{"formula": "Sr2SnF8", "sg": "C2/m", "xc": "hybrid DFT (HSE06)", "strong optical absorption onset E_onset at 10 μm⁻¹ [eV]": 8.537, "R at 589 nm [%]": 2.997, "n(589 nm)": 1.419, "k at 589 nm": 0.000, "n(193 nm)": 1.509, "k at 193 nm": 0.000}
{"formula": "In₃GaAl₂As₆", "sg": "Cm, No. 8", "case": "+2.4% biaxial strain parallel to (001), zero out-of-plane strain", "xc": "hybrid DFT (HSE06)", "strong optical absorption onset E_onset at 10 μm⁻¹ [eV]": 2.302, "R at 589 nm [%]": 32.29, "n(589 nm)": 3.605, "k at 589 nm": 0.299, "n(193 nm)": 1.679, "k at 193 nm": 2.654}
{"formula": "coesite (silicon(IV) oxide)", "sg": "C2/c, No. 15", "case": "under biaxial strain of +2% in the (100) plane", "xc": "hybrid DFT (HSE06)", "strong optical absorption onset E_onset at 10 μm⁻¹ [eV]": 9.251, "R at 589 nm [%]": 4.518, "n(589 nm)": 1.540, "k at 589 nm": 0.000, "n(193 nm)": 1.642, "k at 193 nm": 0.000, "experiment": "unstrained SiO2 (coesite, C2/c): refractive index = 1.596 (at 589 nm, mean index)"}
{"formula": "Y₂SiCrO₈", "sg": "I4̄, No. 82", "case": "under 6 GPa", "xc": "mTASK", "strong optical absorption onset E_onset at 10 μm⁻¹ [eV]": 2.320, "R at 589 nm [%]": 16.96, "n(589 nm)": 2.364, "k at 589 nm": 0.266, "n(193 nm)": 1.929, "k at 193 nm": 0.553}
{"formula": "NaScW2O8", "sg": "P-3m1", "case": "on the lattice of NaAlW2O8", "xc": "DFT (r2SCAN)", "strong optical absorption onset E_onset at 10 μm⁻¹ [eV]": 4.895, "R at 589 nm [%]": 11.70, "n(589 nm)": 2.039, "k at 589 nm": 0.000, "n(193 nm)": 2.090, "k at 193 nm": 1.173}
{"formula": "Ba₃Ga₃Si₂SbO₁₄", "sg": "P321, No. 150", "xc": "GW (G0W0@r²SCAN)", "strong optical absorption onset E_onset at 10 μm⁻¹ [eV]": 6.797, "R at 589 nm [%]": 6.910, "n(589 nm)": 1.713, "k at 589 nm": 0.000, "n(193 nm)": 2.007, "k at 193 nm": 0.033}
{"formula": "Sr3WS6", "sg": "C2/m", "xc": "DFT (PBEsol)", "strong optical absorption onset E_onset at 10 μm⁻¹ [eV]": 0.752, "R at 589 nm [%]": 28.73, "n(589 nm)": 1.815, "k at 589 nm": 1.504, "n(193 nm)": 1.981, "k at 193 nm": 1.787}
{"formula": "SrZrTeO₆", "sg": "P312, No. 149", "case": "under 9 GPa", "xc": "hybrid DFT (HSE06)", "strong optical absorption onset E_onset at 10 μm⁻¹ [eV]": 6.090, "R at 589 nm [%]": 8.505, "n(589 nm)": 1.823, "k at 589 nm": 0.000, "n(193 nm)": 2.266, "k at 193 nm": 0.342}